Calculated properties

GaNiHf4 (space group P4/mcc, tetragonal), (102) facet; DFT-r2SCAN; surface energy γ 2.08 J/m^2
Au3BaSb (space group Cmcm, orthorhombic), (110) facet; DFT-r2SCAN; surface energy γ 0.39 J/m^2
U3O10H2 (space group P-1, triclinic), (001) facet; DFT-r2SCAN; surface energy γ 0.44 J/m^2
Co5Mn (space group P-62m, hexagonal), (10-10) facet; DFT-r2SCAN; surface energy γ 1.91 J/m^2
GaIr2SrSi (space group P4/nmm, tetragonal), (112) facet; DFT-r2SCAN; surface energy γ 1.30 J/m^2
RuTiSr2O6 (space group P4/mmm, tetragonal), (110) facet; DFT-r2SCAN; surface energy γ 1.39 J/m^2
Cu2RbS3 (space group C2/m, monoclinic), (310) facet; DFT-r2SCAN (remark: perhaps lowered by a distortion); surface energy γ 0.14 J/m^2
InPt5Si (space group P4/mmm, tetragonal), (112) facet; DFT-r2SCAN; surface energy γ 1.64 J/m^2
Sn3Ti10Sb3 (space group P-62m, hexagonal), (0001) facet; DFT-r2SCAN; surface energy γ 1.20 J/m^2
Mn3W2Si (space group P6_3/mmc, hexagonal), (10-11) facet; DFT-r2SCAN; surface energy γ 2.83 J/m^2
Mn3K2O7 (space group P-1, triclinic), (1-10) facet; DFT-r2SCAN; surface energy γ 0.56 J/m^2
Ti3Nb3Sn2 (space group R32), (0001) surface; DFT-r2SCAN; surface energy γ 1.86 J/m^2
GaCr5 (space group P-3m1, trigonal), (10-11) facet; DFT-r2SCAN; surface energy γ 2.11 J/m^2
Ir3Sc4 (space group R-3m, rhombohedral), (0001) facet; DFT-r2SCAN; surface energy γ 1.14 J/m^2
LuNi4As2 (space group P42/mnm), (211) surface, no spin; DFT-r2SCAN; surface energy γ 1.46 J/m^2
Al2Au7Mg (space group I4/mmm, tetragonal), (114) facet; DFT-r2SCAN; surface energy γ 0.93 J/m^2